DFT-PBEsol gives ScCr2AlO6 [R3] (+1.6% uniaxial strain along [0001], other dimensions held) a largest atomic spin magnetic moment of 2.811 Bohr magnetons, a magnetocrystalline anisotropy energy (positive for an easy axis) of -0.003 meV per atom, a volumetric magnetocrystalline anisotropy Kmc (positive for easy axis, negative for easy plane) of -0.042 MJ/m³, an element-resolved orbital moment for the most magnetic element of -0.029 Bohr magnetons, a ΔE vs. the undeformed cell of 2.229 meV per atom and a uniaxial normal stress (compression negative) of 5.071 GPa.